With r2SCAN+rVV10, we obtain for the reaction W-O + HF → W-F + H-O of one molecule with one W-O bond in WO₃ in non-crystalline form (pre-reaction complex at a representative 1.93 Å W–O bond, attacked W coordinated by 6 O, leaving O by 2 W at 109° to that bond) (remark: a learned potential made the glass; its cells are open ones, with large voids) a Bader charge of the attacked W of 3.08 e, a Bader charge of the leaving O of -1.04 e, a Bader charge of the molecule's F of -0.78 e and a Bader charge of the transferred H of 0.76 e.